| Compound | Symmetry | System | Theory | Lowest zone-center optical phonon frequency (negative if imaginary) [cm⁻¹] |
|---|---|---|---|---|
| tetragonal HgTe5Zn4 | I-4m2 | at a pressure of 2 GPa | PBEsol | 21.81 |